We ran r2SCAN meta-GGA on hcp Ru(101̄0) capped with a thin melt-quenched TaN layer (overlayer of 43 atoms/nm², averaged over 2 samples, substrate cut with a first interlayer spacing of 0.78 Å, surface cell area 92 Å²) (remark: not checked against measurements; a learned potential made the layer) and found that its fraction of reflected electrons that keep their in-plane wavevector is 0.45 and its fraction of electrons reflected into another band is 0.57.
When the gas-phase reaction Ni(dmap)2 → NiH(dmap) + CH3N(CH3)CH2C(CH3)O (dmap: 1-dimethylamino-2-propoxide) is calculated with optB88-vdW//ωB97M-V (remark: the same calculation in ωB97M-V missed its lab check on main-group barriers; the saddle lies below the separated products; a ground state's spin is unsure; the products need a change of spin), the activation enthalpy at 298 K (one step) is 144.0 kJ/mol.
We ran RPBE//r2SCAN+rVV10 on the reaction Mo* + HCOOH(g) → Mo(HCOO)* + 0.5 H2(g) at the added Mo atom (originally bonded to 4 Mo) on (110) surface of molybdenum with one adatom (surface unit cell of 1.75 nm²) (remark: not checked against measurements) and found that its reaction energy of the ligand's uptake is -1.23 eV.
When a Cl atom (in Cl3Si; bonded to Si) of reacted SiCl4 (split into Cl3Si (on Hf and O) and Cl (on Hf)) on hydroxylated monoclinic HfO2(-111), with 2.3 terminal OH and 2.3 bridging OH per nm² (coverage 0.76 per nm²) is calculated with PBEsol ΔSCF on r2SCAN+rVV10 geometries (remark: not checked against measurements; other products may be lower), the core-level Cl 2p3/2 binding-energy shift (relative to Cl bonded to Si in gaseous SiCl4) is -2.66 eV.
We ran r2SCAN meta-GGA on hydrogen in an interstitial position in zirconium(IV) carbide (ZrC) [No. 225] (P_H₂ = 1 bar, solid solution only, compounds not considered) (remark: not checked against measurements) and found that its log10 of the solubility in H atoms per host atom (100 °C) is -12.3, its log10 of the solubility in H atoms per host atom (400 °C) is -8.2 and its log10 of the solubility in H atoms per host atom (800 °C) is -6.3.
When a Zn atom (bonded to 4 O at 1.89 to 2.04 Å) in amorphous oxide with a metal composition of In:Ga:Zn = 1:1:2 (non-defective cell, melt-quench realization 6) is calculated with LAK on r2SCAN geometries (remark: such values missed their lab check; a learned potential made the glass), the quadrupole coupling C_Q of ⁶⁷Zn is 22.3 MHz.
When an In atom (bonded to 6 O; 3.85 Å from the defect) at interstitial H (charge -1; as a hydroxyl; nearest metals Zn at 2.4 Å, Ga at 2.5 Å, In at 2.7 Å, In at 2.7 Å and In at 2.7 Å) in amorphous In-Ga-Zn oxide (In:Ga:Zn = 2:1:3) is calculated with HSE06 on r2SCAN geometries (remark: such values missed their lab check, which had only other elements; a learned potential made the glass; metals trap two of the electrons, and in HSE06 such forms are almost never as stable as charge +1; includes a lasting rearrangement of the glass; the sign means little, as η is near 1), the quadrupole coupling C_Q of ¹¹⁵In is 194 MHz.
When a Zn atom (neighbours O at 2.01, 2.01, 2.05 and 2.12 Å; nearest metal Ga at 2.68 Å; 2.0 Å from the defect) at an O vacancy (charge +1; the missing O was bonded to 2 Ga and 1 Zn; nearest metals Ga at 1.8 Å, Zn at 2.0 Å, Ga at 2.6 Å, Ga at 3.0 Å and Zn at 3.5 Å) in amorphous InGaZnO4 (cooled at 3 K/ps) is calculated with HSE06 on r2SCAN geometries (remark: not checked against measurements; a learned potential made the glass; the isotropic part lacks core polarization; this form is never the stable one in HSE06), the isotropic ⁶⁷Zn hyperfine coupling is 40.1 MHz, the principal ⁶⁷Zn hyperfine value (smallest in size) is 36.9 MHz, the principal ⁶⁷Zn hyperfine value (middle in size) is 37.5 MHz and the principal ⁶⁷Zn hyperfine value (largest in size) is 45.8 MHz.